A neutral In-on-Sb antisite in tetragonal palladium indium antimonide Pd6InSb (space group P4/mmm, tetragonal) (simulation box of 32 atoms) was studied in SCAN+rVV10, where its density of states within about 0.4 eV of the Fermi energy equals 0.572 states/eV per atom.
Within PET-MAD-S 1.6 (machine-learned potential), Mg2Sn5 (space group P4/mbm) (remark: without LO-TO splitting) is found to have a maximum zone-center phonon frequency (no LO-TO splitting) of 216 cm-1.
Within r2SCAN, Ni replacing Cu (site 2 of 2) in hexagonal yttrium copper telluride Y2Cu2Te (space group P-6m2, hexagonal) (1 in every 12 substituted) is found to have a density of states within about 0.4 eV of the Fermi energy of 0.603 states/eV per atom.
triclinic Ge4C (space group P-1, triclinic) was studied in HSE06, where its density of states within about 0.4 eV of the Fermi energy equals 0.034 states/eV per atom.
the (100) orthorhombic tungsten molybdenum carbide WMoC2 surface (space group Imm2, orthorhombic) (slab thickness = 4.3 Å) was studied in r²SCAN+rVV10, where its vacuum work function equals 4.5 eV.
Within MACE-MPA-0 (machine-learned potential), monoclinic intermetallic VAu5 (space group P2/m, monoclinic) is found to have a G_H of 27.79 GPa, a VRH Young's modulus of 77.76 GPa, a ν (Hill average) of 0.399, a longitudinal wave velocity of the polycrystalline aggregate of 3.188 km/s, a v_t (polycrystal) of 1.308 km/s and a θ_D from the mean sound velocity of 169.3 K.
KAg3ZrSe4 (space group P-43m) was studied in r2SCAN, where its V/N equals 30 Å3/atom.
In substituting for Cu in spinel GeCu2O4 (space group I41/amd) (1 in 8) was studied in r2SCAN, where its length of lattice vector a equals 5.680 Å, its length of lattice vector c equals 9.423 Å, its average nearest-neighbor distance at the 4-coordinate dopant site equals 2.101 Å and its ΔV/V (per-atom volumes) equals 0.173 %.
Within HSE06, Mo substituting for Si in In2Si2O7 (space group Fd-3m) (1 in 8) is found to have a length of lattice vector a of 9.509 Å, an average nearest-neighbor distance at the 6-coordinate dopant site of 1.990 Å and a ΔV/V (per-atom volumes) of 3.110 %.
the (100) tetragonal KAg2PSe4 surface (space group I-42m, tetragonal) (slab thickness = 10.3 Å) was studied in PBEsol, where its theoretical minimum direct energy gap equals 0.939 eV.
Within PBEsol, monoclinic Cs2Rb2TeSSe4 (space group Cm, monoclinic) is found to have a hole effective mass (harmonic mean over directions) of 1.640 mₑ and a mixing enthalpy with respect to Cm Rb4TeSSe4 and Cm Cs4TeSSe4 of 4.199 meV per atom.
Within r²SCAN+rVV10+SOC, a neutral Ga-on-La antisite in tetragonal intermetallic La2Ni4InGa3 (space group P-4m2, tetragonal) (supercell size: 30 atoms, reference: pure elements) (remark: doubtful: it includes the strain energy of another functional's geometry) is found to have an energy of formation of 3.3 eV.